Calculated properties

Compound  Symmetry  System  Functional  Remark  Longest distance from Zn to its first shell of neighbours [Å]
Zn2AlBiO6  R3  -3% (11-20) biaxial strain, out-of-plane dimension fixed  r2SCAN meta-GGA  doubtful: the result may have an error that comes from the set-up or the analysis  2.225